With r²SCAN, we obtain for SrCu2SiSe4 in I-42m, no. 121 a CBM effective mass of 0.20 m_0.

With r2SCAN+SOC, we obtain for CaLa2Li3 in P4/mmm an atomic volume of 30.5 A^3/atom.

With PBEsol, we obtain for Ti5Cu in Cmmm an atomic volume of 15.8 A^3/atom.

With PBEsol, we obtain for Ba2IrZnN in P4/mmm, no. 123 (remark: without LO-TO splitting) a highest phonon wavenumber at q = 0 (without LO–TO splitting) of 821 cm^-1.

With r²SCAN, we obtain for SrLa2HfO6 in R-3, no. 148 a calculated density of 6.701 g/cm^3, an average nearest-neighbor distance of 2.184 Å, an a-axis lattice constant of 6.130 Å and an average nearest-neighbor distance at the 6-coordinate Hf site of 2.094 Å.

Calculations on ordered In0.5Al0.5P0.5As0.5 in Pmm2, no. 25 with r2SCAN+D4 yield an E_form of -0.51 eV per atom.

Calculations on CaAg4P2 in Cmmm, no. 65 (at 2.5 GPa) with SOGGA yield a DOS within ~0.2 eV of E_F of 0.239 states/eV per atom.

Calculations on RhCuAl4 in P3m1 with r2SCAN+D3(BJ) yield an atomic volume of 14.4 A^3/atom.

When BN (hexagonal, P63/mmc) at ambient pressure is measured, the band gap is 6.4 eV (approximate). With LDA, we obtain for h-BN in P63/mmc (at 8 GPa) a computed band gap of 3.83 eV.

With PBEsol, we obtain for PdCuSn4 in P4/mmm an atomic volume of 22.0 A^3/atom.

With PBEsol, we obtain for Ga2AlP3 in P3m1, no. 156 (+2% biaxial strain in the (0001) plane) a strain energy E_s of 8.961 meV/atom and a mean in-plane stress σ_∥ (positive = tensile) of 3.614 GPa.

With PBEsol, we obtain for ReFePt in P3m1, no. 156 (remark: not the ground state) a calculated density of 17.96 g/cm^3, an average nearest-neighbor distance of 2.554 Å, an a-axis lattice constant of 2.689 Å, a c lattice constant of 6.453 Å and an average nearest-neighbor distance at the 12-coordinate Pt site of 2.709 Å.

Calculations on Tl3In2Cl2Br3 in Cm with r2SCAN+rVV10 yield an atomic volume of 34.0 A^3/atom.

With AM05, we obtain for CaZrPt2 in P4/mmm, no. 123 an E_form of -0.91 eV per atom.

Calculations on HfOsIrAl in F-43m, no. 216 (on the lattice of TiOsIrAl) with WC yield a computed band gap of 0.44 eV.

Calculations on CuTaO3 in R-3c, no. 167 with SevenNet-l3i5+D3(BJ) (machine-learned potential) yield an atomic volume of 11.1 A^3/atom.